Simulation summary

Within r²SCAN, with independent particles, CaGdPt4 [F-43m] is found to have an imaginary refractive index k of the film at 193 nm of 1.57, a Re(ñ) of the film at 193 nm of 1.59 and a thickness for OD 3 at 193 nm of 69 nm. FeHfI6 [P-31c] was studied in r²SCAN+rVV10, where its formation enthalpy equals -0.76 eV/atom. Zr2Ti2N3 [C2/m] was studied in r2SCAN meta-GGA, where its density ρ equals 6.17 g/cm³, its energy relative to competing phases equals -19 meV atom⁻¹, its E_coh equals 6.78 eV/atom and its density of states at the Fermi energy equals 0.47 per eV per atom. MgHg4Te5 [I-4] was studied in HSE06 with spin-orbit coupling, where its difference between the direct and fundamental band gaps (HSE06+SOC) equals 0.00 eV and its HSE06 band gap reduction due to spin-orbit coupling equals 0.30 eV. LaYAl4 [F-43m] was studied in r2SCAN meta-GGA, where its magnetization M equals 0.00 μB/atom. AgCu2SbSe4 [I-42m] was studied in HSE06 hybrid DFT, where its maximum phonon frequency ω_max at Γ (HSE06, no NAC) equals 240 1/cm, its HSE06 integrated intensity of the strongest infrared band equals 178 km/mol per formula unit, its summed intensity of all IR-active modes per unit volume with the HSE06 hybrid functional equals 3.33 km/mol per Å³, its HSE06 IR intensity ratio I_max/ΣI equals 27 % and its strongest IR-active phonon frequency from the HSE06 hybrid functional equals 232 1/cm. Y5NiS4 [C2/m] was studied in phonons alone in r²SCAN, at 300 K, where its electron λ_mfp (300 K, r2SCAN, any SOC correction applied) equals 3.9 nm and its electron-phonon resistivity ρe-ph at T = 300 K equals 85.84 μΩ cm. Within HSE06 hybrid DFT, K2Mg2Be3F12 [P2_13] is found to have a calculated Eg^dir of 9.49 eV.